With r2SCAN+rVV10, we obtain for Sr2SnBiAs (P21/m) a density-of-states mass of conduction electrons of 0.22 m0, a CB effective density of states at 300 K of 2.6e+18 cm^-3, an energy separation between the two lowest conduction bands of 0.87 eV, an effective mass of holes of 1.1 m0, a hole density-of-states effective mass of 1.2 m0 and a NV (300 K) of 3.1e+19 cm^-3.
Calculations on CrMgMn5O24P6 (P1) with r2SCAN+U yield a density-of-states mass of conduction electrons of 1.9 m0, a CB effective density of states at 300 K of 6.7e+19 cm^-3, a gap to the next-higher conduction band in the same spin channel of 0.72 eV, a spin splitting between the conduction band edges of 0.21 eV, an effective mass of holes of 5.4 m0 and a hole density-of-states effective mass of 4.3 m0.
With r2SCAN, we obtain for NaCrP2S6 (P21/c) a density-of-states mass of conduction electrons of 11 m0, a CB effective density of states at 300 K of 8.8e+20 cm^-3, a gap to the next-higher conduction band in the same spin channel of 0.00 eV, an effective mass of holes of 7.3 m0, a hole density-of-states effective mass of 9.3 m0 and a NV (300 K) of 7.2e+20 cm^-3.
With r2SCAN, we obtain for Bi11O20P (P1) a density-of-states mass of conduction electrons of 6.4 m0, a CB effective density of states at 300 K of 4.1e+20 cm^-3, an energy separation between the two lowest conduction bands of 1.55 eV, an effective mass of holes of 7.4 m0, a hole density-of-states effective mass of 7.7 m0 and a NV (300 K) of 5.4e+20 cm^-3.
With r2SCAN, we obtain for clinoenstatite (MgO3Si) (P21/c) a density-of-states mass of conduction electrons of 0.44 m0, a CB effective density of states at 300 K of 7.3e+18 cm^-3, an energy separation between the two lowest conduction bands of 1.77 eV, an effective mass of holes of 6.8 m0, a hole density-of-states effective mass of 7.1 m0 and a NV (300 K) of 4.7e+20 cm^-3.
With r2SCAN+rVV10, we obtain for C6H14N2 (P21/c) a density-of-states mass of conduction electrons of 2.1 m0, a CB effective density of states at 300 K of 7.7e+19 cm^-3, an energy separation between the two lowest conduction bands of 0.00 eV, an effective mass of holes of 2.6 m0, a hole density-of-states effective mass of 6.6 m0 and a NV (300 K) of 4.2e+20 cm^-3.
With r2SCAN+rVV10, we obtain for AgAlHg2Se4 (I-42m) a density-of-states mass of conduction electrons of 0.064 m0, a CB effective density of states at 300 K of 4.1e+17 cm^-3, an energy separation between the two lowest conduction bands of 2.81 eV, an effective mass of holes of 1.1 m0, a hole density-of-states effective mass of 3.8 m0 and a NV (300 K) of 1.8e+20 cm^-3.
Calculations on C10H24N2NiO6 (C2) with r2SCAN+rVV10 yield a density-of-states mass of conduction electrons of 13 m0, a CB effective density of states at 300 K of 1.1e+21 cm^-3, a gap to the next-higher conduction band in the same spin channel of 0.17 eV, a spin splitting between the conduction band edges of 0.75 eV, an effective mass of holes of 6.9 m0 and a hole density-of-states effective mass of 3.5 m0.
With r2SCAN+rVV10, we obtain for HgIn4P4S (R3m) a density-of-states mass of conduction electrons of 0.078 m0, a CB effective density of states at 300 K of 5.5e+17 cm^-3, an energy separation between the two lowest conduction bands of 0.91 eV, an effective mass of holes of 0.54 m0, a hole density-of-states effective mass of 1.1 m0 and a NV (300 K) of 3.1e+19 cm^-3.
Calculations on K2CrTe3O12 (C2/m) with r2SCAN yield a density-of-states mass of conduction electrons of 2.1 m0, a CB effective density of states at 300 K of 7.8e+19 cm^-3, a gap to the next-higher conduction band in the same spin channel of 1.35 eV, an effective mass of holes of 4.9 m0, a hole density-of-states effective mass of 4.7 m0 and a NV (300 K) of 2.6e+20 cm^-3.
Calculations on RaSn3S4 (Pm) with r2SCAN+rVV10 yield a density-of-states mass of conduction electrons of 0.71 m0, a CB effective density of states at 300 K of 1.5e+19 cm^-3, an energy separation between the two lowest conduction bands of 0.25 eV, an effective mass of holes of 0.54 m0, a hole density-of-states effective mass of 0.94 m0 and a NV (300 K) of 2.3e+19 cm^-3.
Calculations on CsAl(SeO4)2 (P-3) with r2SCAN yield a density-of-states mass of conduction electrons of 0.65 m0, a CB effective density of states at 300 K of 1.3e+19 cm^-3, an energy separation between the two lowest conduction bands of 0.83 eV, an effective mass of holes of 4.7 m0, a hole density-of-states effective mass of 6.6 m0 and a NV (300 K) of 4.2e+20 cm^-3.
Calculations on Cl2FrI (R-3m) with r2SCAN+rVV10 yield a density-of-states mass of conduction electrons of 2.4 m0, a CB effective density of states at 300 K of 9.3e+19 cm^-3, an energy separation between the two lowest conduction bands of 3.25 eV, an effective mass of holes of 1.7 m0, a hole density-of-states effective mass of 4.2 m0 and a NV (300 K) of 2.2e+20 cm^-3.
With r2SCAN+rVV10, we obtain for Mg4MnTe5 (I-4) a density-of-states mass of conduction electrons of 1.7 m0, a CB effective density of states at 300 K of 5.7e+19 cm^-3, a gap to the next-higher conduction band in the same spin channel of 0.00 eV, an effective mass of holes of 1.7 m0, a hole density-of-states effective mass of 4.4 m0 and a NV (300 K) of 2.3e+20 cm^-3.
Calculations on Cl5RbTi (Imm2) with r2SCAN+rVV10 yield a density-of-states mass of conduction electrons of 20 m0, a CB effective density of states at 300 K of 2.2e+21 cm^-3, an energy separation between the two lowest conduction bands of 0.03 eV, an effective mass of holes of 3.6 m0, a hole density-of-states effective mass of 3.9 m0 and a NV (300 K) of 2e+20 cm^-3.
Calculations on SSe (C2) with r2SCAN+rVV10 yield a density-of-states mass of conduction electrons of 1.3 m0, a CB effective density of states at 300 K of 3.5e+19 cm^-3, an energy separation between the two lowest conduction bands of 0.36 eV, an effective mass of holes of 0.92 m0, a hole density-of-states effective mass of 1.5 m0 and a NV (300 K) of 4.8e+19 cm^-3.